Calculated properties

According to DFT-PBEsol, Bi2FeAlO6 (R3) (remark: not the ground state) has a ΔH$_{f}$ of -1.72 eV atom⁻¹.
At the DFT-PBEsol level, Zn$_{2}$GaAl$_{3}$O$_{8}$ (No. 8) (+1% uniaxial strain along [010]) shows a strain energy E$_{s}$ of 0.463 meV/atom and a stress along the uniaxial loading direction (positive for tension) of 1.626 GPa.